When a neutral missing As atom (site 3 of 4) in Ga3BAs4 (P3m1) (32-atom cell, from the pure elements) is calculated with PET-OMat-S (machine-learned potential), the E_f is 2.72 eV.
We ran PET-OMAD-S (machine-learned potential) on the (110) TaRh2Al surface (P4/mmm) (4.1 Å film) and found that its γ_surf is 2.34 J/m².
When a neutral Pb vacancy (site 2 of 4) in Pb6SeTe5 (Pmmm) (24-atom cell, from the pure elements) is calculated with DFT-LDA (remark: doubtful: it includes the strain energy of another functional's geometry), the E_f is 2.45 eV.
When the (10-10) Bi2SbTe surface (R-3m) (8.0 Å film) is calculated with HISS (remark: doubtful), the N(E) within ~0.2 eV of E_F is 0.370 states/eV per atom.
When the (010) ordered ZnSe0.5Te0.5 surface (Cm) (6.2 Å film) is calculated with DFT (PBEsol), the EA is 3.77 eV.
When Sn substituting for Ti in TiVO3 (R-3) (1 in 8) is calculated with HSE06 hybrid DFT, the theoretical width of the largest electronic gap close to E_F is 1.746 eV, the theoretical electronic gap between occupied and empty levels is 1.746 eV, the total magnetization of the cell is 0.000 μ_B and the highest spin magnetic moment among all atomic sites is 2.298 μ_B.
When CdSnSiO5 (C2/c) is calculated with rev-vdW-DF2, the theoretical width of the largest electronic gap close to E_F is 2.420 eV and the theoretical electronic gap between occupied and empty levels is 2.420 eV.
When Sn4Ge2STe5 (P3m1) is calculated with r2SCAN meta-GGA, the lattice parameter along the a axis is 4.315 Å and the unit-cell edge length c is 22.44 Å.
When MgPtPdGe (F-43m) is calculated with DFT (PBEsol), the incompressibility is 145 GPa.
When Co substituting for Cu in Pt2CuAl (P4/mmm) (1 in 8) is calculated with PBEsol+DMFT, the largest long-lived d-shell local moment in the paramagnetic state is 1.503 μ_B and the largest instantaneous d-electron local moment is 1.806 μ_B.
We ran rVV10 on CaMgSbI (R-3m) and found that its incompressibility is 25 GPa.
We ran PBEsol+DMFT on the (001) surface of Co5Pt2 (C2/m) (11.4 Å film) and found that its largest long-lived d-shell local moment in the paramagnetic state is 1.619 μ_B, its largest instantaneous d-electron local moment is 1.921 μ_B and its quasiparticle mass enhancement is 3.608.
We ran r2SCAN meta-GGA on substitutional Mo on the Sn site in stannic sulfide (SnS2) (Fd-3m) (1 in 16) and found that its theoretical width of the largest electronic gap close to E_F is 0.459 eV and its theoretical electronic gap between occupied and empty levels is 0.459 eV. When undoped SnS2 (2H, P-3m1) is measured, the band gap is 2.2 eV (indirect).
We ran HSE06 hybrid DFT on the (100) NbNiAs surface (Pnma) (6.2 Å film) and found that its work function Φ is 4.87 eV.
When a neutral Y interstitial in Y4AsSe3 (Pm-3m) (32-atom cell) is calculated with rMS-RPBEl, the N(E) within ~0.4 eV of E_F is 0.445 states/eV per atom.
When Fe2CoNi (R3m) is calculated with EAM (force field) (remark: doubtful: the cell is unstable against strain in DFT), the stiffness matrix element C44 is 40.50 GPa, the ν (Hill average) is 0.354, the longitudinal acoustic velocity (polycrystalline average) is 4.873 km s⁻¹, the transverse acoustic velocity v_T in polycrystalline form is 2.316 km s⁻¹ and the Debye temperature (elastic) is 345.4 K.
We ran r2SCAN meta-GGA on Ca4Sn2S3O5 (Pm) (remark: doubtful: the cell and its end members may not have kept one structure) and found that its enthalpy of mixing ΔH_mix from the Pbam end members Ca2SnO4 and Ca2SnS4 is 121.3 meV per atom.
We ran r2SCAN meta-GGA on a neutral Ir vacancy in ScIrBi (F-43m) (24-atom cell) and found that its avg. 1NN radial relaxation around the defect (+ outward, − inward) is -0.015 Å and its largest displacement magnitude among host-lattice atoms is 0.053 Å.
We ran LAK on Bi2S2Se (Immm) and found that its hole conductivity effective mass (directional harmonic mean) is 0.302 mₑ.
When substitutional Mg on the In site in Au6In (P4/mmm) (1 in 4) is calculated with HSE06 hybrid DFT (remark: doubtful: it includes the strain energy of another functional's geometry), the substitution energy E_sub is -1.13 eV.
We ran HSE06 hybrid DFT on the (100) surface of MoPt4 (I4/m) (9.3 Å film) and found that its theoretical electronic band gap is 0.00 eV.
When a neutral Se interstitial in HgZnSe2 (Pmn21) (32-atom cell, from the pure elements) is calculated with DFT-LDA (remark: doubtful: it includes the strain energy of another functional's geometry), the E_f is 1.22 eV.
When substitutional Au on the Pd site (next to 3 Pb and 6 Yb) in YbPdPb (P-62m) (5.56% Au) is calculated with revTPSS, the N(E) within ~0.4 eV of E_F is 0.475 states/eV per atom.
When substitutional In on the Cu site in bismuth cuprate (Bi2CuO4) (I4/mmm) (1 in 5) is calculated with PET-MAD-S 1.6 (machine-learned potential), the substitution energy E_sub is -1.03 eV.
We ran HISS on substitutional As on the Ga site in Ti2GaC MAX phase (P63/mmc) (1 in 8) and found that its N(E) within ~0.4 eV of E_F is 0.238 states/eV per atom.
We ran PET-OMat-S (machine-learned potential) on a neutral Sb-on-Sr antisite in SrSbO2Cl (Cmcm) (30-atom cell, from the pure elements) and found that its E_f is 5.16 eV.
When the (010) HgSnS surface (P21/m) (11.9 Å film) is calculated with DFT (PBEsol), the mean nearest-neighbor separation is 2.672 Å, the vertical distance between the film's topmost and bottommost nuclei is 10.02 Å and the closest atom–atom distance is 2.503 Å.
When a neutral F interstitial in CsNaPbF6 (P312) (27-atom cell, from the pure elements) is calculated with DFT (PBEsol), the E_f is 0.53 eV.
We ran GAM on substitutional Ag on the W site in wolframite-type magnesium wolframate (1 in 4) and found that its total magnetization of the cell is 1 μ_B and its highest spin magnetic moment among all atomic sites is 0.391 μ_B.
We ran r²SCAN+SOC on the (110) W2MoGe2Si4 surface (I4mm) (4.6 Å film) (remark: doubtful: it includes the strain energy of another functional's geometry) and found that its γ_surf is 2.07 J/m².
When substitutional Ca on the K site in K2H2FeOF5 (C2/c) (1 in 8) is calculated with r²SCAN+rVV10, the total magnetization of the cell is 19 μ_B and the highest spin magnetic moment among all atomic sites is 4.058 μ_B.
When the (100) surface of TaGa2Al (I4/mmm) (15.2 Å film) is calculated with DFT (PBEsol), the N(E) within ~0.2 eV of E_F is 0.352 states/eV per atom.